Computed values

## Y5Cu (P4/mmm)
r2SCAN meta-GGA results
log moment slope with log volume: 0.27
hydrostatic bulk modulus: 44.5 GPa

## La$_2$PuS$_3$ (P$\bar{3}$m1, trigonal)
r2SCAN meta-GGA results
volume: 24.6 Å³/atom

## Sr3RuC4 (C2/m)
r2SCAN meta-GGA results
interband ε2 (0.5 eV): 15
interband ε2 (0.75 eV): 8.1
interband ε2 (1 eV): 10
interband ε2 (1.25 eV): 9.6
interband ε2 (1.5 eV): 11
interband ε2 (2 eV): 15

## Cs$_3$K$_2$HgF$_9$ (P$\bar{3}$m1, trigonal)
r²SCAN shifted to the HSE06 gap results
refractive index at long wavelengths: 2.17
electronic permittivity: 4.70
refractive index at 589 nm: 1.15
birefringence at long wavelengths: 0.043
birefringence at 589 nm: 0.032
onset of direct absorption at 1 per μm: 1.13 eV